GAM predicts that orthorhombic BaRaSe2 (space group Pmmm) (superlattice period 3 + 3) has a mean electronic dielectric constant ε_∞ of 4.911 and a mean long-wavelength refractive index of 2.216.

r2SCAN+D3(BJ) gives triclinic In2P2S2Te5Se (space group P1) (under uniaxial strain of +1% in the [010] direction) (remark: doubtful) a mean electronic dielectric constant ε_∞ of 8.142 and a mean long-wavelength refractive index of 2.853.

DFT-PBEsol gives rhombohedral Mg2Zn3S2Te3 (space group R3m) (remark: doubtful) a mean electronic dielectric constant ε_∞ of 6.862 and a mean long-wavelength refractive index of 2.619.

SG4 predicts that rhombohedral BeZn3S2Se2 (space group R3m) has a mean electronic dielectric constant ε_∞ of 6.416, a mean long-wavelength refractive index of 2.533 and a refractive index difference n_e − n_o of 0.010.

DFT-PBEsol predicts that hexagonal BaNiO3 (barium nickel trioxide) (space group P6_3mc) (-1% biaxial strain parallel to (0001)) (remark: doubtful) has a mean electronic dielectric constant ε_∞ of 6.440 and a mean long-wavelength refractive index of 2.538.

DFT-PBEsol predicts that MgZn4Te5 (space group I-4) has a mean electronic dielectric constant ε_∞ of 8.225 and a mean long-wavelength refractive index of 2.868.

DFT-PBEsol gives monoclinic Sb2O3 (diantimony trioxide) (space group P2_1/c) a mean electronic dielectric constant ε_∞ of 5.637 and a mean long-wavelength refractive index of 2.374. As measured, Sb2O3 (valentinite) has a refractive index of 2.35 (at 589 nm, orthorhombic).

DFT-PBEsol predicts that chalcopyrite ZGP (space group I-42d) (remark: doubtful) has a mean electronic dielectric constant ε_∞ of 12.24 and a mean long-wavelength refractive index of 3.498. In experiments on it, the electronic permittivity is 10.07 (chalcopyrite) and the refractive index is 3.09 (chalcopyrite).

r2SCAN+D3(BJ)-ATM predicts that rhombohedral NaLaS2 (sodium lanthanum disulfide) (space group R-3m) has a mean electronic dielectric constant ε_∞ of 4.748, a mean long-wavelength refractive index of 2.179 and a refractive index difference n_e − n_o of -0.253.

r2SCAN+D4 gives monoclinic Al7GaC2O8 (space group Cm) a mean electronic dielectric constant ε_∞ of 3.213 and a mean long-wavelength refractive index of 1.792.

DFT-r2SCAN gives monoclinic NaLi3B2F10 (space group C2/m) a mean electronic dielectric constant ε_∞ of 1.806 and a mean long-wavelength refractive index of 1.344.

DFT-PBEsol predicts that monoclinic NaAgF2 (space group C2/m) has a mean electronic dielectric constant ε_∞ of 3.258 and a mean long-wavelength refractive index of 1.805.